| compound | symmetry | case | method | remark | result |
|---|---|---|---|---|---|
| gas-phase reaction Zn(OMe)2 + H2S → Zn(OMe)(SH) + MeOH | - | - | transition-state theory on PBE0-D3(BJ) | not checked against measurements; the reactants first form a complex; the barrier from the reactants' complex may be much higher | log10 of the pseudo-first-order rate constant in s⁻¹ at 100 Pa of co-reactant and 200 °C 6.1; log10 of the pseudo-first-order rate constant in s⁻¹ at 100 Pa of co-reactant and 300 °C 5.6; log10 of the pseudo-first-order rate constant in s⁻¹ at 100 Pa of co-reactant and 400 °C 5.2 |
| β-Si3N4(0001) surface terminated with 6.0 NH2 and 6.0 NH per nm² | - | band of the Mo-F stretch of F bonded to Mo (2 modes per cell) at the reacting site after the step N-MoF5* + N2H4 → N-MoF4(NHNH2)* + HF (earlier: MoF6 binds at N-H and loses F as HF; one surface proton had also moved), lateral cell size 1.5 nm² | rev-vdW-DF2 | not checked against measurements; the product may have lower forms; less sure, as it couples to atoms that were held | infrared intensity I⊥ (per cell, field perpendicular to the surface plane) 2.2 km/mol |
| free pair of neutral cadmium and gold atoms | - | most stable electronic state found within the spin-unrestricted approach | scalar-relativistic r²SCAN | - | Nα − Nβ at R = 0.4 Å 1; Nα − Nβ at R = 0.45 Å 1; Nα − Nβ at R = 0.6 Å 1; Nα − Nβ at R = 0.7 Å 1; Nα − Nβ at R = 0.8 Å 1; Nα − Nβ at R = 0.9 Å 1 |
| amorphous Hf2Si2O5N2 | - | reaction Si-O + H2O → Si-OH + H-O of one molecule with one Si-O bond, mean over 3 typical bonds | rev-vdW-DF2 on r²SCAN+rVV10 geometries | barely checked against measurements; a learned potential made the glass; probably about 0.2 eV too low, to judge by coupled cluster on molecules; the search is unsure in glasses with a metal; at some sites the attacked bond doesn't fully break; a higher saddle may lie on the way; includes the molecule's move from another atom, where it may react more easily; at some sites a higher saddle may lie on the way | reaction barrier measured from the molecule's most stable state beside the bond 1.98 eV |
| dissociation of SbH3 into SbH2 and H in the gas phase | - | - | PBE0-D3(BJ)//ωB97X-D3(BJ) | not checked against measurements | bond cleavage energy at 0 K 2.71 eV |
| isolated Rh adatom on 1 ML pseudomorphic Cu/Rh(111) | - | - | DFT-PBEsol | the same calculation in r2SCAN+rVV10 missed its lab check on metal adatoms; the added element's arrangement is assumed | adatom adsorption energy, E_ads = E(slab+atom) − E(slab) − E(atom) -4.470 eV |
| free-standing (101) slab of tetragonal (P42/nmc) Hf0.5Zr0.5O2 with 5 cation layers | - | 3.6 x 3.6 x 5.2 Å reference cell for hkl, interleaved Hf and Zr planes, top and bottom surfaces each with 3 NH3 adsorbed per 45 Å² cell | r²SCAN+rVV10 | not checked against measurements; it may have no barrier to the lower form; some molecules are loosely bound and turn easily; sensitive to the arrangement of H; only metastable | mean M–(μ_3-O) bond distance on the face with the lower vacuum energy level 2.11 angstrom; average Bader charge of O bonded to 3 cations at the surface with the lower vacuum level -1.32 e; mean M–(μ_4-O) bond distance on the face with the lower vacuum energy level 2.19 angstrom; average Bader charge of O bonded to 4 cations at the surface with the lower vacuum level -1.34 e; mean d(cation–OH) for OH bonded to 2 cations on the face with lower E_vac 2.20 angstrom; average Bader charge q(OH) at sites with 2 nearest-neighbour cations on the face of lower vacuum level -0.74 e |
| the gas-phase dissociative electron attachment e⁻ + OsOCl → OsO + Cl⁻ | - | - | ωB97M-V//ωB97X-D3(BJ) | not checked against measurements; a ground state's spin is unsure; spin-contaminated; lacks the spin-orbit correction | minimum energy thermochemically required for the reaction at 0 K 0.87 eV |
| α-cristobalite SiO2(101) with 4.9 single silanols per nm² | - | surface O atom (bonded to H and Si, and to Al of the adsorbate; 0.3 Å below the adsorbate-free surface's top heavy atom) beside intact adsorbed AlH3(NEtMe2), coverage 0.61 per nm² | r²SCAN on r²SCAN+rVV10 geometries | - | ground-state q_Bader(O) -1.52 e; Bader charge of O with the core hole (hole charge included) -0.91 e |
| ferroelectric orthorhombic (Pca2_1) ZrO2 with 4.69% uncompensated oxygen vacancies (per O site) | - | shift-across path via Pbcm (O crosses the cation planes), homogeneous reversal, Zr32O61 cell, zero stress | DFT (LDA) | not checked against measurements | activation barrier for ferroelectric switching 87.2 meV per formula unit; total energy change on polarization reversal with the dopant configuration frozen 2.5 meV per formula unit; ferroelectric polarization Ps along c, half of the total reversal 2P_s 62.4 μC cm⁻² |
| amorphous SiCN:H with a hydrogen content of 21 at.% (simulation cell Si46N32C26H28) | - | reaction Si-C + HF → Si-F + H-C of one molecule with one Si-C bond, attack on Si bonded to 2 N and 2 C, cleaving one typical 1.91 Å bond to C that carries 1 H and 3 Si, at 97°, 112° and 127° to that bond | r²SCAN+rVV10 | the glass is a bond-switching model; this glass's gap and easiest reactions may be those of defects | ΔZPE of the pre-reaction complex (vs. free molecule + bare glass) 0.06 eV; ZPE correction to the barrier measured from the separated reactants (free gas and empty glass) -0.01 eV; ZPE correction to ΔE_rxn (relative to the separated gas molecule and glass) 0.14 eV |
| gaseous LaCl(NEtMe) | - | name: chloro(ethylmethylamido)lanthanum | ωB97M-V//ωB97X-D3(BJ) | not checked against measurements | electron affinity (adiabatic) 0.92 eV |
| AlMe2Cl adsorbed on fluorinated bixbyite In2O3(111), with 3.4 bridging F per nm² | - | non-dissociative adsorption, θ = 0.56 nm⁻² | rev-vdW-DF2//r²SCAN+rVV10 | not checked against measurements; counts from the monomer, though the vapour can be largely dimers; at best metastable, as a reacted form is lower in r2SCAN+rVV10 | E_slab+ads − E_slab − E_ads,free -2.03 eV |
| AlN | P6_3mc, hexagonal | (0001) I2 intrinsic stacking fault, 3% compressive strain normal to the plane, including the work done against the constant normal stress | HSE06 on r²SCAN geometries | - | electron potential energy discontinuity at the fault, positive if higher on the cation-face side -0.806 eV |
| surface reaction MoOCl4_ads → MoOCl3_ads + Cl_ads on Mo(110) with 5.3 × 10¹⁴ cm⁻² of preadsorbed O | - | simulation cell of 1.12 nm² in the surface plane | harmonic transition-state theory on rev-vdW-DF2 | this method missed its lab check on clean surfaces' barriers; the layer rearranges into a higher form than its reference, and a lower one may exist | log10 γ (reaction probability per gas-phase collision with the surface, no blocking by the layer, 300 °C) 0.0 |
| SiOC(CH3)(CHC(CH3)(O)) on Pt(111) | - | - | rev-vdW-DF2 | some starts fell apart, so it may be short-lived | q_Bader(ads) 1.15 e; adsorbate-induced work function change, one adsorbate per 1.29 nm² -0.98 eV; largest harmonic frequency of the adsorbed species 3057 cm⁻¹ |
| beta-Ga2O3 | C2/m | Si on Ga's site, charge +1, at a 4-fold site of Ga, Cs symmetry, local vibrational mode: the 2nd highest of 4 | PBEsol at r²SCAN's lattice | its lab check passed, but had no case like this | harmonic wavenumber 866 cm⁻¹ |
| amorphous In-Ga-Zn oxide (In:Ga:Zn = 2:1:1) | - | O atom (bonded to 2 In and 1 Zn at 1.94 to 2.09 Å), defect-free, quenched sample 5 | r²SCAN with semicore states | such values missed their lab check; a learned potential made the glass | ¹⁷O NMR quadrupolar coupling parameter C_Q 4.50 MHz |
| polar Pca2₁ phase of ZrO2 with 3.12 cat.% Ba and 6.25 cat.% Ta | - | zero stress, single Zr29Ta2BaO64 SQS, single domain, axis 1 ∥ long axis, axis 3 ∥ P (fluorite reference) | r²SCAN+rVV10 | not checked against measurements | C11 345 GPa; C22 366 GPa; C33 342 GPa; C23 121 GPa; C13 100 GPa; C12 137 GPa |
| amorphous In-Ga-Zn oxide (In:Ga:Zn = 2:2:1) | - | O atom (bonded to 2 In, 1 Ga and 1 Zn at 1.94 to 2.34 Å), defect-free, quenched sample 1 | LAK on r²SCAN geometries | such values missed their lab check; a learned potential made the glass; the sign means little, as η is near 1 | ¹⁷O NMR quadrupolar coupling parameter C_Q -3.39 MHz |
| diamond cubic Si | Fd-3m | S on Si's site next to Zn on Si's site, charge 0, atom: S with 3 Si at 2.34 Å and 1 Zn at 2.61 Å, part of the defect | r²SCAN ΔSCF | such values missed their lab check, which had only other elements; one k-point can split like atoms by about 0.3 eV | S 2p BE shift due to initial-state effects, relative to the S-on-Si defect at q = 0 0.23 eV |
| HfWSi | Pnma | r2SCAN structure, axes b < a < c | r²SCAN + Boltzmann transport with a constant relaxation time | this method missed its lab check on Hall coefficients for a constant mean free path; a component's sign depends on the scattering that is assumed | ordinary RH (B ∥ a, B → 0, 295 K) -1.37 ×10⁻¹⁰ m³/C; ordinary Hall coefficient R0 at 295 K in a weak field parallel to b (negative for electron-like carriers) -6.09 ×10⁻¹⁰ m³/C; weak-field ordinary Hall constant at 295 K for a c-axis field (positive if hole-like) 0.240 ×10⁻¹⁰ m³/C; directionally averaged low-field Hall coefficient R0 at T = 295 K -2.40 ×10⁻¹⁰ m³/C |
| an isolated pair of neutral Tl atoms | - | lowest electronic state found, relative to the separate atoms | scalar-relativistic CCSD(T) | not checked against measurements; lacks spin-orbit coupling, which matters here | potential energy of interaction with the atoms 1.2 Å apart 178.6 eV; potential energy of interaction with the atoms 1.3 Å apart 117.5 eV; potential energy of interaction with the atoms 1.4 Å apart 76.63 eV; potential energy of interaction with the atoms 1.5 Å apart 49.91 eV; potential energy of interaction with the atoms 1.6 Å apart 32.45 eV; potential energy of interaction with the atoms 1.8 Å apart 13.44 eV |
| interstitial H in amorphous In-Ga-Zn-O with an In:Ga:Zn atomic ratio of 1:3:6 | - | N = 154 atoms, sample 6 | hybrid DFT (HSE06) | a learned potential made the glass; the activation energy is too high, to judge by measurements | long-range migration barrier from the lowest-energy site, charge state +1 1.11 eV |